Calculated properties

Compound; Space group; Case; Functional; Electrons' density-of-states mass on HSE06's bands [mₑ]; Hole mobility from full matrix elements, along the best axis [cm²/(V s)]; Hole mobility in the basal plane, where the crystal is tetragonal, trigonal or hexagonal [cm²/(V s)]; Hole mobility along c, where the crystal is tetragonal, trigonal or hexagonal [cm²/(V s)]; Weighted hole mobility, the mobility times the density-of-states mass to the power 3/2 [cm²/(V s)]; Momentum relaxation time of holes [fs]
RbSmSe2; R-3m; carriers: both; PBEsol, with HSE06's band energies; 1.30; 24; 24; 8; 30; 8
TlSmS2; R-3m; carriers: both; PBEsol, with HSE06's band energies; 3.11; 120; 78; 120; 19; 18